DFT results

| compound | space group | method | result |
|---|---|---|---|
| triclinic (NO$_2$)$_8$Pt(AsF$_6$)$_7$F$_6$ | #2 | r²SCAN+rVV10 | heat of formation -1.62 eV/atom |
| B2 MgAu | - | r²SCAN with the RPA's correction | mean energy of a vacancy set including the random-phase approximation correction 0.91 eV |